First-principles data

## alpha-aluminium oxide in R-3c, magnesium substituting for aluminum next to hafnium substituting for aluminum (Mg_Al–Hf_Al), energetically preferred configuration in each charge state
DD-r²SCAN results
remark: the supercell may bias an open shell's anisotropy; not checked against measurements
∂E^f/∂ε_biax, (001) plane, tensile ε > 0, q = +1, E_F = VBM: -370 meV/%
strain sensitivity of the defect formation energy under [100] uniaxial tensile stress, signed minimum over orientations (q = +1, Fermi level at VBM): -135 meV/%
max ∂E_form/∂ε for [100] uniaxial stress, tension positive, maximum taken over orientations, charge state q = +1, ε_F = VBM: -126 meV/%

## tetragonal germanium oxide, aluminum substituting for germanium next to aluminum substituting for germanium (Al_Ge–Al_Ge), energetically preferred configuration in each charge state
DFT-HSE06 results
remark: the supercell may bias an open shell's anisotropy; not checked against measurements
dE_f/dε for biaxial strain in the (001) plane, tension positive, q = 0: -19 meV/%
slope of defect formation energy vs. axial tensile strain, uniaxial stress in the [100] direction, q = 0: -5 meV/%

## cubic Y2O3 in Ia-3, Ge on Y's site next to Hf on Y's site, in its lowest form at each charge
DD-r²SCAN results
remark: the supercell may bias an open shell's anisotropy; not checked against measurements
(dE_f/dε_∥)_min over orientations, (001) biaxial strain, tension positive, q = -1, E_F = E_VBM: -73 meV/%
max. slope of formation energy vs. (001) biaxial tensile strain across orientational variants of the defect, q = -1, E_F = VBM: 61 meV/%
strain sensitivity of the defect formation energy under [110] uniaxial tensile stress, signed minimum over orientations (q = -1, Fermi level at VBM): -56 meV/%
max ∂E_form/∂ε for [110] uniaxial stress, tension positive, maximum taken over orientations, charge state q = -1, ε_F = VBM: 73 meV/%

## rhombohedral LaAlO3 in R-3c, Mg on Al's site next to Si on Al's site, in its lowest form at each charge
HSEsol results
remark: rough, as the host's stress is far from linear; the supercell may bias an open shell's anisotropy; not checked against measurements
∂E^f/∂ε_biax, (001) plane, tensile ε > 0, q = +2, E_F = VBM: -159 meV/%
strain sensitivity of the defect formation energy under [100] uniaxial tensile stress, signed minimum over orientations (q = +2, Fermi level at VBM): -39 meV/%
max ∂E_form/∂ε for [100] uniaxial stress, tension positive, maximum taken over orientations, charge state q = +2, ε_F = VBM: -13 meV/%

## alpha-quartz SiO2 in P3221, C on Si's site next to S on O's site, in its lowest form at each charge
DFT-r2SCAN results
remark: the supercell may bias an open shell's anisotropy; not checked against measurements
∂E^f/∂ε_biax, (001) plane, tensile ε > 0, q = +1, E_F = VBM: -1 meV/%
strain sensitivity of the defect formation energy under [100] uniaxial tensile stress, signed minimum over orientations (q = +1, Fermi level at VBM): -55 meV/%
max ∂E_form/∂ε for [100] uniaxial stress, tension positive, maximum taken over orientations, charge state q = +1, ε_F = VBM: 61 meV/%

## beta-gallia in C2/m, calcium substituting for gallium next to carbon substituting for oxygen (Ca_Ga–C_O), energetically preferred configuration in each charge state
DD-r²SCAN results
remark: the supercell may bias an open shell's anisotropy; not checked against measurements
dE_f/dε for biaxial strain in the (001) plane, tension positive, q = 0: -221 meV/%
slope of defect formation energy vs. axial tensile strain, uniaxial stress in the [100] direction, q = 0: -17 meV/%

## ordered Hf0.5Zr0.5O2 in Pc, tungsten substituting for hafnium next to silicon substituting for hafnium (W_Hf–Si_Hf), alloy with ordered site occupancies, energetically preferred defect structure taken separately for each charge
DD-r²SCAN results
remark: the supercell may bias an open shell's anisotropy; not checked against measurements
dE_f/dε for biaxial strain in the (001) plane, tension positive, q = 0: -74 meV/%
slope of defect formation energy vs. axial tensile strain, uniaxial stress in the [100] direction, q = 0: -64 meV/%

## monoclinic HfO2 in P21/c, C on O's site next to Sc on Hf's site, in its lowest form at each charge
DFT-HSE06 results
remark: the spin is unsure; the supercell may bias an open shell's anisotropy; not checked against measurements
∂E^f/∂ε_biax, (001) plane, tensile ε > 0, q = +1, E_F = VBM: 23 meV/%
strain derivative of the defect formation energy under uniaxial tension along [100], charge state +1, Fermi level at the VBM: -20 meV/%